BaMgZn (space group P4/nmm, #129); GGA-PBEsol; bulk resistivity at room temperature 34.4 μΩ-cm
VMo2B2 (space group P4/mbm, #127); GGA-PBEsol; bulk resistivity at room temperature 23.2 μΩ-cm
MoCu4 (space group I4/m, #87), using the MoNi4 cell parameters; GGA-PBEsol; bulk resistivity at room temperature 42.4 μΩ-cm
PtPd6Ag (space group Fm-3m, #225); GGA-PBEsol; bulk resistivity at room temperature 9.7 μΩ-cm
Mo2RuAl3 (space group P6_3/mmc, #194), using the Nb2RuAl3 cell parameters; r²SCAN; bulk resistivity at room temperature 76.6 μΩ-cm
MgTiCu4 (space group F-43m, #216); r²SCAN; bulk resistivity at room temperature 32.4 μΩ-cm
body-centered tetragonal indium, +2% [001] uniaxial strain; GGA-PBEsol; bulk resistivity at room temperature 7.3 μΩ-cm; vs measured: unstrained In (A6, I4/mmm): resistivity 8.37 μΩ cm
ScZrPSe (space group R3m, #160); GGA-PBEsol (remark: doubtful); bulk resistivity at room temperature 40.2 μΩ-cm
Zr3RhCu2Al3 (space group P-62m, #189); GGA-PBEsol; bulk resistivity at room temperature 59.1 μΩ-cm
MgMo4AlC2 (space group P-6m2, #187); GGA-PBEsol; bulk resistivity at room temperature 18.6 μΩ-cm
Ag2CuSn (space group P4/mmm), on the lattice of Pd2CuSn; r²SCAN; bulk resistivity at room temperature 5.1 μΩ-cm
HfMo3 (space group P4/mmm, #123); r²SCAN; bulk resistivity at room temperature 6.9 μΩ-cm
YPt2Cu (space group P4/mmm, #123); GGA-PBEsol; bulk resistivity at room temperature 7.7 μΩ-cm
NiCu5Sn2 (space group Amm2, #38); GGA-PBEsol; bulk resistivity at room temperature 9.2 μΩ-cm
In2AlP3 (space group P-3m1, #164), (0001) biaxial strain, ε = -2%; r²SCAN; bulk resistivity at room temperature 51.2 μΩ-cm
AgCuAl6 (space group Fm-3m, #225); r²SCAN; bulk resistivity at room temperature 5.9 μΩ-cm